Simulation summary

Within CHGNet 0.3.0 (machine-learned potential), Nb5Si3 in I4/mcm, #140 (+1% biaxial strain in the (001) plane) is found to have a strain energy per atom of 1.247 meV atom⁻¹ and a ⟨σ∥⟩ (tension positive) of 1.252 GPa.